First-principles data

ordered ZnS0.2Te0.8 (space group R3m) was studied in DFT-PBE, where its E_form equals -0.5 eV per atom.
A 2D form of ordered InTe0.5Se0.5 was studied in DFT-PBEsol, where its directional harmonic mean hole mass ⟨1/m_h*⟩⁻¹ equals 0.212 m_0 and its average in-plane Young's modulus of the sheet equals 46.68 N/m.
FeRhPdNi (space group Pmmm) was studied in DFT-PBEsol, where its net spin moment equals 1.2 Bohr magnetons per atom.
Within PBE+D3(BJ), ordered W0.75Mo0.25S2 (space group Imm2) (+2.25% biaxial strain in the (010) plane) is found to have a largest S–ligand distance in the first coordination shell of 2.425 Å and an ε_zz (z normal to the (010) plane) of -0.722 %.
Li4AlTaO6 (lithium aluminum tantalum oxide) (space group Amm2) (+3% biaxial strain in the (100) plane) was studied in DFT-PBEsol, where its average volume per atom equals 11 Å^3/atom.
Ba4SnZr5O15 (barium tin zirconium oxide) (space group Cmmm) was studied in DFT-PBEsol, where its calculated electronic band gap equals 3.0 eV.
InGa2As3 (space group I-4m2) (+1.2% biaxial strain in the (001) plane) was studied in GFN1-xTB (tight binding), where its total energy per atom referenced to zero strain equals 1.585 meV/atom and its average in-plane stress (tensile positive) equals 0.843 GPa.
Within PET-OMat-S+D3(BJ) (machine-learned potential), Mg3ZnO4 (space group R-3m) is found to have a polycrystalline shear modulus in the Voigt-Reuss-Hill approximation of 103.4 GPa, an isotropic Young's modulus in the Voigt–Reuss–Hill (VRH) scheme of 257.0 GPa, a C11 of 321.4 GPa, a C12 of 92.94 GPa, a C13 of 84.12 GPa and a C33 of 336.9 GPa.
Within SCAN, rock-salt LiCl is found to have an E_form of -2.1 eV per atom. As measured, LiCl (Fm-3m) has a formation enthalpy of -408.6 kJ/mol (298 K).
ordered Sc0.6Al0.4N (space group R-3m) (+0.75% uniaxial strain along [11-20]) was studied in DFT-PBE, where its total energy per atom referenced to zero strain equals 0.587 meV/atom and its tension-positive uniaxial stress equals 2.595 GPa.
Within DFT (LDA), CoNiAu2Sn4 (space group P2/m) (+3% biaxial strain in the (100) plane, other dimensions held) is found to have a density of electronic states g(E) within roughly 0.2 eV on either side of the Fermi level of 0.556 states/eV per atom.
intermetallic LuPtSn (space group P-62m) (on the lattice of LaPtSn) was studied in DFT-PBE, where its density of electronic states g(E) within roughly 0.2 eV on either side of the Fermi level equals 0.429 states/eV per atom.
Within DFT-PBEsol, NiCdO4 (nickel cadmium oxide) (space group Imma) (at 9 GPa) is found to have an average volume per atom of 12 Å^3/atom.
Within DFT-PBEsol, intermetallic RuRh (space group C2/m) is found to have an average volume per atom of 13 Å^3/atom.
ordered SnZr0.5Ti0.5O3 (space group R3m) was studied in SevenNet-l3i5 (machine-learned potential), where its lowest zone-centre optic mode frequency (negative when imaginary) equals 54.73 cm-1.
Within revPBE, ordered YIn0.5Ga0.5O3 (space group P-6m2) is found to have an average volume per atom of 14 Å^3/atom.
TiHfSe4 (space group P-6m2) (on the lattice of TiReSe4) was studied in PBE+D3(BJ), where its density of electronic states g(E) within roughly 0.2 eV on either side of the Fermi level equals 0.268 states/eV per atom.
ScAlGa2O6 (space group Cm) was studied in MACE-MPA-0 (machine-learned potential), where its compression modulus equals 136 GPa.
intermetallic TaW2 (space group Fmmm) (+2.4% biaxial strain in the (001) plane, other dimensions held) was studied in MACE-MPA-0 (machine-learned potential), where its total energy per atom referenced to zero strain equals 39.79 meV/atom and its average in-plane stress (tensile positive) equals 14.56 GPa.
Within DFT (LDA), ordered KSnAs0.5Sb0.5 (space group P3m1) (-1% uniaxial strain along [1-100]) (remark: doubtful: the gap is so narrow that the bands may be inverted) is found to have an average electron effective mass of 0.54 m_0.
Within PET-OMAD-S (machine-learned potential), In7BAs8 (space group Pmm2) is found to have an average volume per atom of 26 Å^3/atom.
Within PET-OMAD-S+D3(BJ) (machine-learned potential), ordered W0.5Mo0.5SSe (space group Cm) (+0.75% biaxial strain in the (100) plane) is found to have an average volume per atom of 18 Å^3/atom.
intermetallic IrCo5 (space group Cmmm) (-3% uniaxial strain along [100]) was studied in DFT-PBEsol, where its largest Co–ligand distance in the first coordination shell equals 2.561 Å and its average Poisson strain equals 1.219 %.
Within optB88-vdW, intermetallic RuFe2Pt (space group P4/mmm) (+1% biaxial strain in the (001) plane, other dimensions held) is found to have a net spin moment of 0.0 Bohr magnetons per atom.
Within DFT-r2SCAN, ordered Hf0.5Zr0.5GeO4 (space group C222) (remark: doubtful) is found to have a directional harmonic mean hole mass ⟨1/m_h*⟩⁻¹ of 4.619 m_0.
Within DFT-PBE, Ba3SrNb2O9 (barium strontium niobium oxide) (space group P-3m1) (+3% biaxial strain in the (0001) plane) (remark: doubtful) is found to have a total energy per atom referenced to zero strain of 15.08 meV/atom.
Within DFT-PBEsol, In6AlP4As3 (space group R3m) (-0.5% uniaxial strain along [0001]) is found to have a lattice constant a of 4.182 Å, a unit cell dimension c of 71.38 Å, a ρ of 4.905 g/cm^3, a mean nearest-neighbour distance of 2.527 Å, a shortest Al–neighbor distance in the first coordination shell of 2.356 Å and a largest Al–ligand distance in the first coordination shell of 2.496 Å.
CaVAsO6 (space group Cm) (+0.5% biaxial strain in the (001) plane) was studied in DFT-HSE06, where its calculated electronic band gap equals 3.9 eV.
WGeSi (space group I4mm) was studied in LDA (VWN), where its density of electronic states g(E) within roughly 0.2 eV on either side of the Fermi level equals 0.168 states/eV per atom and its mean magnitude of the group velocity on the Fermi surface equals 4.857 10⁵ m/s.
Within SevenNet-l3i5 (machine-learned potential), Sr2PbTiO6 (strontium lead titanium oxide) (space group I4/m) is found to have an E − E(P4/mmm) of -52.13 meV/atom.
PbSiGe2 (space group P3m1) (at 6 GPa) was studied in DFT-PBEsol, where its Fermi-level density of states equals 0.216 states/eV per atom and its mean magnitude of the group velocity on the Fermi surface equals 4.749 10⁵ m/s.
CoNiO2 (cobalt nickel oxide) (space group P4/mmm) was studied in DFT-PBE (remark: not the ground state), where its net spin moment equals 1.1 Bohr magnetons per atom.